| Compound | Symmetry | System | Theory | Result |
|---|---|---|---|---|
| ordered Sn<sub>0.5</sub>Ge<sub>0.5</sub>TeSe | - | two-dimensional (2D) nanosheet | DFT (PBEsol) | density of states within about 0.4 eV of the Fermi energy 0.418 states/eV per atom; mixing enthalpy ΔH<sub>mix</sub> with respect to SnGeSe<sub>4</sub> and SnGeTe<sub>4</sub> in the same 2D structure 31.41 meV atom⁻¹ |
| WGe<sub>2</sub> | I4/mmm, No. 139 | neutral W antisite on the Ge site, 27-atom supercell | DFT (LDA) | density of states within about 0.4 eV of the Fermi energy 0.345 states/eV per atom |